{"compound": "γ-CuTi", "space_group": "P4/nmm", "system": "(101) face, 8.3 Å thick film", "method": "PBE", "mean nearest-neighbor separation [Å]": 2.576, "geometric slab thickness excluding atomic radii [Å]": 7.339, "shortest nearest-neighbor distance [Å]": 2.488}